Simulation summary

Within r2SCAN meta-GGA, an O atom (bonded to 1 In, 2 Ga and 1 Zn; 3.70 Å from the defect) at interstitial H (charge +1; as a hydroxyl; nearest metals In at 2.6 Å, In at 2.6 Å, In at 2.7 Å, Ga at 2.8 Å and Ga at 2.8 Å) in amorphous InGaZnO4 of low density (5.53 g/cm³) (remark: such values missed their lab check; a learned potential made the glass; includes a lasting rearrangement of the glass) is found to have a quadrupole coupling C_Q of ¹⁷O of -2.52 MHz and a field-gradient asymmetry η of 0.52.